Calculated properties

PtSi2P4 (P3)
functional: r2SCAN+rVV10
V/N: 18.8 Å³ per atom

CdCs2Ge4 (Pmmn), NM calculation
functional: r²SCAN
V/N: 37.0 Å³ per atom

Zn3O2S (P21)
functional: r2SCAN+rVV10
density: 5.03 g cm⁻³
energy above the lowest-energy combination of other phases: 45 meV/atom
cohesive energy: 3.69 eV/atom

Ga4ScN5 (Cmc21)
functional: r²SCAN
net magnetic moment μ: 0.00 μB per atom

VSeF2 (P21/c)
functional: r2SCAN+U+rVV10
net magnetic moment μ: 0.00 μB per atom

Co2Sr3O6 (R-3c)
functional: r2SCAN+U
density: 5.69 g cm⁻³
energy above the lowest-energy combination of other phases: -8 meV/atom

Hf2NiO6 (Pbcn)
functional: r2SCAN+U
net magnetic moment μ: 0.00 μB per atom

UMn2CdO6 (R3), temperature: 300
functional: HSE06
remark: without scattering by spins
largest eigenvalue of the κl tensor at 300 K (HSE06 + BTE): 2.16 W/(m K)
orientation-averaged phonon thermal conductivity at 300 K excluding phonon-isotope scattering (BTE with the HSE06 hybrid functional): 2.14 W/(m K)
κph(300 K) along a from HSE06 Boltzmann transport calculations: 2.16 W/(m K)
lattice contribution to the thermal conductivity along b at 300 K (Boltzmann transport, HSE06 hybrid functional): 2.16 W/(m K)
HSE06 κph(300 K) along the crystallographic c axis from the Peierls–Boltzmann equation: 2.09 W/(m K)